Calculated properties

Q: What does DFT (PBE) give for Sr₅Al₉ (No. 166) ((0001) biaxial strain, ε = +1%)?
A: The theoretical band gap is 0.00 eV.

Experiment gives unstrained AlAs (F-43m) a band gap of 2.15 eV (300 K).
Q: What does HSE06@PBE give for wurtzite aluminum arsenide (No. 186) (uniaxial strain ∥ [11-20]: -3.6%, transverse dimensions constant)?
A: The theoretical band gap is 2.10 eV.